DFT results

PBEsol+D3(BJ) predicts that Mg4SnGeO8 (space group F-43m) has a ΔE_f of -2.42 eV per atom.
r2SCAN meta-GGA predicts that YScInGa (space group F-43m, No. 216) has a ΔE_f of -0.57 eV per atom.
RPA@r2SCAN predicts that NbRh2Pd (space group P4/mmm, No. 123) has a ΔE_f of -0.48 eV per atom.
r2SCAN+rVV10 predicts that Ni3In2Bi (space group P6/mmm, No. 191) has a ΔE_f of -0.08 eV per atom.
GAM predicts that Cd6Se2TeS3 (space group P1, No. 1) has a ΔE_f of -0.51 eV per atom.
vdW-DF-cx predicts that Zr3Rh2AuAl3 (space group P-62m, No. 189) has a ΔE_f of -0.78 eV per atom.
PBEsol+D3(BJ) predicts that Ag2HgSiS2Se2 (space group C2, No. 5) (remark: doubtful: it includes the strain energy of another functional's geometry) has a ΔE_f of -0.26 eV per atom.
DFT-LDA predicts that Na2LiInBr2Cl4 (space group P1, No. 1) has a ΔE_f of -1.77 eV per atom.
r2SCAN meta-GGA predicts that VMnAl2 (space group F-43m, No. 216) has a ΔE_f of -0.21 eV per atom.
DFT-LDA gives ScGaAl3N5 (space group Imm2, No. 44) a ΔE_f of -1.57 eV per atom.
DFT (PBEsol) gives Ti5S4 (space group I4/m) a ΔE_f of -1.42 eV per atom.
DFT-LDA gives Ta2Al3 (space group Fdd2, No. 43) (remark: doubtful: it includes the strain energy of another functional's geometry) a ΔE_f of -0.20 eV per atom. When Ta2Al3 (phase not stated) is measured, the formation enthalpy is -94.6 kJ/mol (298 K, Knudsen effusion mass spectrometry).
RPA@r2SCAN gives Na2RhO2F (space group P-3m1, No. 164) a ΔE_f of -1.88 eV per atom.
HSE06 hybrid DFT predicts that CsBrF2 (space group R-3m, No. 166) has a ΔE_f of -1.84 eV per atom.
AM05 gives In4Cu4BiSb3 (space group P-43m, No. 215) a ΔE_f of 0.05 eV per atom.
PBEsol+SOC gives ZrPtIn (space group P-62m, No. 189) (remark: doubtful: it includes the strain energy of another functional's geometry) a ΔE_f of -0.82 eV per atom.
DFT (PBEsol) gives SrS2 (space group I4/mcm) a ΔE_f of -1.47 eV per atom.
DFT (PBEsol) gives Cu2AlInSeSTe2 (space group P1, No. 1) a ΔE_f of -0.38 eV per atom.
HSE06 hybrid DFT predicts that Cd2YSi2 (space group I4/mmm, No. 139) (remark: doubtful: it includes the strain energy of another functional's geometry) has a ΔE_f of -0.20 eV per atom.
r2SCAN meta-GGA gives SrCu3Ga (space group I4mm) a ΔE_f of -0.13 eV per atom.
r2SCAN meta-GGA gives Ba2AuTlO4 (space group P4/mmm, No. 123) a ΔE_f of -1.75 eV per atom.
HSE06 hybrid DFT gives Mg2HgGe (space group Fm-3m) a ΔE_f of -0.17 eV per atom.
vdW-DF-C09 predicts that MoGeSi (space group Fdd2, No. 43) (remark: doubtful: it includes the strain energy of another functional's geometry) has a ΔE_f of -0.22 eV per atom.
r2SCAN+D4 predicts that Al4AsSb3 (space group Pmm2) has a ΔE_f of -0.31 eV per atom.
DFT-LDA predicts that VPt2Ag (space group P4/mmm, No. 123) has a ΔE_f of -0.38 eV per atom.
r2SCAN meta-GGA gives KC4N3 (space group P-1, No. 2) a ΔE_f of 0.03 eV per atom.
AM05 gives Al4Se5S (space group P1, No. 1) a ΔE_f of -0.81 eV per atom.
PET-OMat-S (machine-learned potential) predicts that YTi2Rh3 (space group P4/mmm, No. 123) has a ΔE_f of -0.77 eV per atom.
r2SCAN meta-GGA predicts that BaCa2FeO5 (space group Immm, No. 71) has a ΔE_f of -2.64 eV per atom.
r2SCAN meta-GGA predicts that BaAu3Si (space group Pm-3m, No. 221) has a ΔE_f of -0.53 eV per atom.
RPA@r2SCAN gives TiSSe (space group P-3m1, No. 164) a ΔE_f of -1.35 eV per atom.
DFT (PBEsol) gives Ru3GeSi2 (space group P4/mmm, No. 123) a ΔE_f of -0.57 eV per atom.